Computed values

formula; case; functional; remark; result
T-phase (P42/nmc) HfO2 (110) film with 8 layers of metal ions and vacuum on both sides; planes indexed in a 3.6 Å × 3.6 Å × 5.2 Å cell, no surface passivation, after in-plane cell relaxation, using pre-relaxation areas; one-shot HSE06 on r²SCAN+rVV10 orbitals and geometries; not checked against measurements; "surface energy per unit area (mean of both faces) 1.65 J m-2; excess energy over the monoclinic bulk crystal (space group P21/c) 490.9 meV per cation; relative energy of the parent bulk polymorph, referenced to bulk monoclinic P21/c 155.5 meV per cation"
freestanding ZrO2 membrane with (001) faces and 6 cation layers, derived from the monoclinic P21/c polymorph; 2 HCl adsorbed on each surface per 27 Å² cell; r²SCAN+rVV10; not checked against measurements; "surface energy per unit area (mean of both faces, relative to the crystal and free HCl at 0 K) -0.15 J m-2; energy above the monoclinic bulk (space group P21/c), with HCl referenced to the free molecule at 0 K -43.2 meV per cation; adsorption energy per HCl relative to the bare film (negative if favorable) -1.659 eV"